{"formula": "BeZn2S2Te", "sg": "Imm2", "case": "neutral Te-on-S antisite (next to 4 Zn), 30-atom cell, from the pure elements", "xc": "r2SCAN meta-GGA", "remark": "doubtful: it includes the strain energy of another functional's geometry", "E_f [eV]": 1.01}
{"formula": "Suzuki-type Cl8Li6Mg", "sg": "Fm-3m", "case": "neutral chlorine-site vacancy (V_Cl) (6-fold site), 30-atom cell, from the pure elements", "xc": "r2SCAN meta-GGA", "remark": "doubtful: it includes the strain energy of another functional's geometry", "E_f [eV]": 5.05}
{"formula": "tetragonal AlCdInTe4", "sg": "I-4", "case": "neutral cadmium-site vacancy (V_Cd), 35-atom cell, from the pure elements", "xc": "DFT (PBEsol)", "remark": "doubtful: it includes the strain energy of another functional's geometry", "E_f [eV]": 2.51}
{"formula": "CdCl2", "case": "neutral Cl vacancy in a sheet, 36-atom cell, Cd-rich", "xc": "SevenNet-0 (machine-learned potential)", "E_f [eV]": 0.05}
{"formula": "Ga2AlP2As", "sg": "Imm2", "case": "neutral Ga vacancy (next to 4 P), 30-atom cell, from the pure elements", "xc": "MACE-MPA-0 (machine-learned potential)", "E_f [eV]": 3.16}
{"formula": "trigonal PtSSe", "sg": "P3m1", "case": "neutral interstitial hydrogen atom (H_i), 24-atom cell, from the pure elements", "xc": "SevenNet-0+D3(BJ) (machine-learned potential)", "E_f [eV]": 0.07}
{"formula": "monoclinic C2Hf3N4Ti3", "sg": "Cm", "case": "neutral carbon-site vacancy (V_C) (next to 4 Hf and 2 Ti), 36-atom cell, from the pure elements", "xc": "MACE-MPA-0 (machine-learned potential)", "E_f [eV]": 1.91}
{"formula": "trigonal Bi3GeSbSe7", "sg": "P3m1", "case": "neutral germanium on the selenium site (Ge_Se) (site 7 of 7), 36-atom cell, from the pure elements", "xc": "PET-MAD-S 1.6 (machine-learned potential)", "remark": "doubtful: it includes the strain energy of another functional's geometry", "E_f [eV]": 2.26}
{"formula": "Al8P3As5", "sg": "R3m", "case": "neutral Al vacancy (site 3 of 8), 48-atom cell, from the pure elements", "xc": "PET-OMat-S (machine-learned potential)", "E_f [eV]": 4.88}
{"formula": "rock-salt TaC", "sg": "Fm-3m", "case": "neutral N interstitial, 32-atom cell, Ta-rich", "xc": "MACE-MPA-0 (machine-learned potential)", "E_f [eV]": 2.86}
{"formula": "monoclinic C5MoW4", "sg": "Cm", "case": "neutral carbon-site vacancy (V_C) (site 5 of 5), 30-atom cell, from the pure elements", "xc": "LAK", "remark": "doubtful: it includes the strain energy of another functional's geometry", "E_f [eV]": 2.64}
{"formula": "Ca2Be4As3P", "sg": "P1", "case": "neutral P-on-As antisite (site 3 of 3), 50-atom cell, from the pure elements", "xc": "PET-MAD-S 1.6 (machine-learned potential)", "E_f [eV]": -0.25}
{"formula": "hexagonal CaCu5", "sg": "P6/mmm", "case": "neutral calcium-site vacancy (V_Ca), 36-atom cell, Ca-rich", "xc": "DFT-LDA", "remark": "doubtful: it includes the strain energy of another functional's geometry", "E_f [eV]": 3.74}
{"formula": "tetragonal AgGa2Hf", "sg": "P4/mmm", "case": "neutral hafnium on the gallium site (Hf_Ga), 32-atom cell, from the pure elements", "xc": "DFT (PBE)", "E_f [eV]": 1.01}
{"formula": "Bi2GeTe4", "case": "neutral bismuth on the tellurium site (Bi_Te) (next to 3 Ge) in a sheet, under +1% of biaxial strain in its plane, 28-atom cell, from the pure elements", "xc": "DFT (PBE)", "remark": "doubtful: it includes the strain energy of another functional's geometry", "E_f [eV]": 0.97}
{"formula": "cubic Pb4S3Se", "sg": "Pm-3m", "case": "neutral selenium on the lead site (Se_Pb) (next to 4 S and 2 Se), 32-atom cell, from the pure elements", "xc": "DFT (PBE)", "remark": "doubtful", "E_f [eV]": 2.51}
{"formula": "η2-AlCu", "case": "neutral copper-site vacancy (V_Cu) (site 2 of 3), 30-atom cell, Cu-rich", "xc": "SevenNet-0 (machine-learned potential)", "E_f [eV]": 0.74}
{"formula": "zinc-blende InSb", "sg": "F-43m", "case": "neutral In-on-Sb antisite, 32-atom cell, Sb-rich", "xc": "PET-OMat-S (machine-learned potential)", "E_f [eV]": 1.46}
{"formula": "PtSeTe", "sg": "P3m1", "case": "neutral Pt vacancy, 27-atom cell, from the pure elements", "xc": "DFT (PBE)", "remark": "doubtful: it includes the strain energy of another functional's geometry", "E_f [eV]": 1.34}
{"formula": "monoclinic As5In6Sb", "sg": "Pm", "case": "neutral indium-site vacancy (V_In) (site 3 of 6), 24-atom cell, from the pure elements", "xc": "PET-OMAD-S (machine-learned potential)", "E_f [eV]": 3.16}
{"formula": "trigonal K2S6Sb2Zr", "sg": "P-3", "case": "neutral antimony-site vacancy (V_Sb), 33-atom cell, from the pure elements", "xc": "SevenNet-l3i5 (machine-learned potential)", "E_f [eV]": 2.19}
{"formula": "triclinic As2Ni", "sg": "P-1", "case": "neutral interstitial lithium atom (Li_i), 30-atom cell, Ni-rich", "xc": "DFT (PBE)", "remark": "doubtful: it includes the strain energy of another functional's geometry", "E_f [eV]": -0.11}
{"formula": "trigonal HfS4Sn", "sg": "P3m1", "case": "neutral tin-site vacancy (V_Sn), 24-atom cell, from the pure elements", "xc": "DFT-LDA", "remark": "doubtful: it includes the strain energy of another functional's geometry", "E_f [eV]": 3.63}
{"formula": "chalcopyrite GeP2Zn", "case": "neutral phosphorus-site vacancy (V_P), 32-atom cell, from the pure elements", "xc": "PET-OMat-S (machine-learned potential)", "E_f [eV]": 1.86}
{"formula": "Ga3AlAs3Sb", "sg": "Pm", "case": "neutral Al vacancy, 32-atom cell, from the pure elements", "xc": "PET-MAD-S 1.6+D3(BJ) (machine-learned potential)", "E_f [eV]": 3.17}
{"formula": "hexagonal perovskite Cl3NiRb", "case": "neutral nickel-site vacancy (V_Ni), 30-atom cell, from the pure elements", "xc": "DFT (PBE)", "E_f [eV]": 1.79}
{"formula": "α-Ga2O3", "case": "neutral oxygen-site vacancy (V_O), 40-atom cell, O-rich", "xc": "MACE-MPA-0 (machine-learned potential)", "E_f [eV]": 4.85}
{"formula": "Mg3Zn3S5Se", "sg": "P3m1", "case": "neutral Zn vacancy (site 2 of 3), 48-atom cell, from the pure elements", "xc": "r2SCAN+rVV10", "remark": "doubtful: it includes the strain energy of another functional's geometry", "E_f [eV]": 4.66}
{"formula": "tetragonal SiTeZr", "sg": "P4/nmm", "case": "neutral silicon on the tellurium site (Si_Te), 24-atom cell, from the pure elements", "xc": "SCAN", "remark": "doubtful: it includes the strain energy of another functional's geometry", "E_f [eV]": 1.33}
{"formula": "C1b AuMnSn", "case": "neutral gold-site vacancy (V_Au), 24-atom cell, from the pure elements", "xc": "rev-vdW-DF2", "remark": "doubtful: it includes the strain energy of another functional's geometry", "E_f [eV]": 1.63}
{"formula": "B3As2Sb", "sg": "P3m1", "case": "neutral As vacancy (site 1 of 2), 24-atom cell, from the pure elements", "xc": "DFT (PBEsol)", "E_f [eV]": 4.35}
{"formula": "α-F3Ga", "case": "neutral gallium-site vacancy (V_Ga), 32-atom cell, Ga-rich", "xc": "r2SCAN meta-GGA", "remark": "doubtful: it includes the strain energy of another functional's geometry", "E_f [eV]": 15.28}